First-principles data

G0W0 with the Bethe-Salpeter equation (from r²SCAN) run on H4Si2C2OF2 (Imm2) finished: calculated Eg^opt (G0W0+BSE) = 7.37 eV, lowest G₀W₀-BSE excitation energy at Q = 0 = 7.37 eV, calculated Eb of the optical-gap exciton = 0.97 eV